DFT results

With r²SCAN, we obtain for an antimony dopant on a nitrogen site in beta-Si3N4 (3-fold Si-coordinated N site, mean distance 1.74 Å, total magnetic moment 0 μB for q = +2 and 1 μB for q = +1, metastable configuration for q = +2) (remark: it has rearranged away from the named sites; one charge is never the lowest (negative U); from an extrapolated curve; such barriers missed their lab check, and real ones can be far lower) a height of the crossing point above the initial-state minimum in the configuration coordinate diagram, electron capture at q = +2 of 2.44 eV. Calculations on a missing silicon atom in alpha-quartz SiO2 [P3_221, No. 154] (net spin moment: 0 μB for charge 0, 1 μB for charge -1, metastable defect configuration for charge 0) with DD-r²SCAN (remark: may be a broken-symmetry spin state; one charge is never the lowest (negative U); one vibration describes it poorly; the carrier changes its orbital on the way; from an extrapolated curve; such barriers missed their lab check, and real ones can be far lower) yield a classical hole capture barrier at charge -1 from the configuration coordinate diagram of 2.21 eV. With r²SCAN, we obtain for the hydrogen-nitrogen pair (H_i–N_i) in baddeleyite-type HfO2 (net spin moment: 0 μB for charge +2, 1 μB for charge +1, metastable defect configuration for charge +1) (remark: a lower electronic state was found; one charge is never the lowest (negative U); one vibration describes it poorly; from an extrapolated curve; such barriers missed their lab check, and real ones can be far lower) a height of the crossing point above the initial-state minimum in the configuration coordinate diagram, electron capture at q = +2 of 0.19 eV. Calculations on the boron-vacancy pair (B_Si–v_C) in 4H-SiC (at the h site of C and the k site of Si, spin moment 1 μB in charge state 0 and 0 μB in charge state -1) with r²SCAN (remark: such barriers missed their lab check, and real ones can be far lower) yield a height of the crossing point above the initial-state minimum in the configuration coordinate diagram, electron capture at q = 0 of 0.00 eV, a Marcus barrier height for electron trapping at the defect with charge 0 of 0.01 eV and a Marcus barrier for hole capture in charge state -1 of 2.10 eV. With r²SCAN, we obtain for a cadmium dopant on an aluminum site in aluminum nitride AlN (μ_tot(q = 0) = 1 μB, μ_tot(q = -1) = 0 μB) (remark: from an extrapolated curve; such barriers missed their lab check, and real ones can be far lower) a classical hole capture barrier at charge -1 from the configuration coordinate diagram of 0.04 eV. With HISS, we obtain for a tellurium dopant on an oxygen site in monoclinic Ga2O3 (on O bonded to 3 Ga at 1.91 Å on average, magnetization 0 μB per cell at charge +2 and 1 μB per cell at charge +1) (remark: a lower electronic state was found; one charge is never the lowest (negative U); one vibration describes it poorly; from an extrapolated curve; such barriers missed their lab check, and real ones can be far lower) a height of the crossing point above the initial-state minimum in the configuration coordinate diagram, electron capture at q = +2 of 0.04 eV. Calculations on a missing oxygen atom in hafnon (HfSiO4) (μ_tot(q = -2) = 0 μB, μ_tot(q = -3) = 1 μB) with DD-r²SCAN (remark: the spin is unsure; a lower electronic state was found; such barriers missed their lab check, and real ones can be far lower) yield a height of the crossing point above the initial-state minimum in the configuration coordinate diagram, electron capture at q = -2 of 0.01 eV and a Marcus barrier height for electron trapping at the defect with charge -2 of 0.01 eV. Calculations on hydrogen in an interstitial position in gallium nitride GaN (μ_tot(q = 0) = 1 μB, μ_tot(q = -1) = 0 μB) with HSE06 (remark: one charge is never the lowest (negative U); such barriers missed their lab check, and real ones can be far lower) yield a height of the crossing point above the initial-state minimum in the configuration coordinate diagram, electron capture at q = 0 of 0.00 eV, a Marcus barrier height for electron trapping at the defect with charge 0 of 0.01 eV, a classical hole capture barrier at charge -1 from the configuration coordinate diagram of 0.65 eV and a Marcus barrier for hole capture in charge state -1 of 0.28 eV.